Computed values

Mo6NiRh in Pm-3 by optB88-vdW -> density of states within about 0.4 eV of the Fermi energy 1.179 states/eV per atom
tetragonal MgAu5Al in P4/mmm, No. 123 by mBEEF -> density of states within about 0.4 eV of the Fermi energy 0.276 states/eV per atom
hexagonal Zr4AuGaN2 in P-6m2, No. 187, Ga_{Zr}⁰ (site 1 of 2), 32-atom host supercell by r2SCAN meta-GGA -> density of states within about 0.4 eV of the Fermi energy 0.443 states/eV per atom
monoclinic TaSn2S4Se2 in C2/m, No. 12, Se_{i}⁰, 27-atom host supercell by r²SCAN+D3(BJ) -> density of states within about 0.4 eV of the Fermi energy 0.249 states/eV per atom
rhombohedral MgMnIn4S8 in R3m, No. 160, Hg_{In} (4-fold site), 1 out of 8 by DFT (PBEsol) (remark: not the ground state) -> density of states within about 0.4 eV of the Fermi energy 0.153 states/eV per atom, near-EF spin polarization 70.77 %, total magnetic moment per cell 8.988 Bohr magnetons, largest on-site spin moment 4.129 Bohr magnetons
Heusler Co2MnGa in Fm-3m, No. 225 by MS-PBEl -> density of states within about 0.4 eV of the Fermi energy 0.702 states/eV per atom, near-EF spin polarization 37.70 %, largest on-site spin moment 2.800 Bohr magnetons; vs experiment: ordered moment 3 μB (L21, for Mn)
monoclinic Ga3Al5N7As in Cm, No. 8 by r²SCAN+D4 -> density of states within about 0.4 eV of the Fermi energy 0.026 states/eV per atom
trigonal RbCoO6I in P312, No. 149, O_{i}⁰, 27-atom host supercell by r²SCAN+rVV10 -> density of states within about 0.4 eV of the Fermi energy 0.096 states/eV per atom, near-EF spin polarization -75.29 %, total magnetic moment per cell 3 Bohr magnetons, largest on-site spin moment 0.761 Bohr magnetons
TaRhNi2 in Amm2, neutral Ni vacancy (site 1 of 3), 32-atom cell by r2SCAN meta-GGA -> density of states within about 0.4 eV of the Fermi energy 0.483 states/eV per atom
L12 Ni3Ge, Au_{Ni}, x_Au = 4.17% by DFT-LDA -> density of states within about 0.4 eV of the Fermi energy 0.609 states/eV per atom
CaY2Cu6 in P6/mmm by HSE06 hybrid DFT -> density of states within about 0.4 eV of the Fermi energy 0.483 states/eV per atom
rhombohedral Zr2TiMnS6 in R3, No. 146, Cd_{Mn}, 1 out of 4 by DFT (PBEsol) -> density of states within about 0.4 eV of the Fermi energy 0.501 states/eV per atom, near-EF spin polarization -17.02 %, total magnetic moment per cell 10.74 Bohr magnetons, largest on-site spin moment 3.681 Bohr magnetons
tetragonal Hf2Ir2CoNiGa2 in P-4m2, No. 115 by r2SCAN meta-GGA -> density of states within about 0.4 eV of the Fermi energy 0.417 states/eV per atom, near-EF spin polarization 26.32 %, largest on-site spin moment 1.419 Bohr magnetons
TiW in Pmmn by DFT (PBEsol) -> density of states within about 0.4 eV of the Fermi energy 1.215 states/eV per atom
hexagonal PdPtSn in P-62m, No. 189, Bi_{Sn} (next to 6 Pd and 3 Pt), 1 out of 9 by r2SCAN meta-GGA -> density of states within about 0.4 eV of the Fermi energy 0.236 states/eV per atom
trigonal Co7Ge3Si in P3m1, No. 156, Sb_{Ge} (8-fold site), x_Sb = 16.7% by EV93 -> density of states within about 0.4 eV of the Fermi energy 1.086 states/eV per atom, near-EF spin polarization -33.04 %, largest on-site spin moment 1.159 Bohr magnetons